DFT results

Formula & Space group & Case & Functional & Remark & Result \\
\hline
In1 P1 & F-43m & in compression along [111], other stresses relaxed & DFT (PBEsol) & not checked against measurements & ideal strength in compression (first peak of true stress vs. strain) 15.4 GPa; engineering compression strain ε_peak corresponding to the peak stress 21.1 % \\
SiO2 & P3121 & α-quartz structure, in compression along [10-10], other stresses relaxed & HSE06 on r2SCAN geometries & not checked against measurements & estimated ideal compressive strength σc (stress at the r2SCAN peak strain) 26.3 GPa \\